Simulation summary

Formula	Space group	Functional	Color coordinate L*	Redness (a*)	Color parameter b*	C*
CaIn8	I4/mmm	r²SCAN	95	0.00	0.00	1
Sc2ZnAl3	Fmmm	r²SCAN	75	2	5	6
Sc2MgAl	P4/mmm	r²SCAN	82	-2	2	3
SrCu6Zn6	Immm	r²SCAN	89	1	6	6
CsMo3Te3	P6_3/m	r2SCAN+rVV10	68	0.00	-3	3
Li2ZrSnSe4	P2/m	r²SCAN	62	11	1	11
Y5ScPd6	Immm	r²SCAN	75	6	17	18
YbRhIn5	P4/mmm	r²SCAN	83	1	0.00	1
ordered PdSn0.5Si0.5	P2_1/m	r²SCAN	79	-1	4	4
La3Pt2Sn7	Cmmm	r²SCAN	80	1	1	1
Hf4RuRh3	P4/mmm	r²SCAN	68	8	4	9
Nb4FeP	P4/mcc	r²SCAN	81	-1	1	2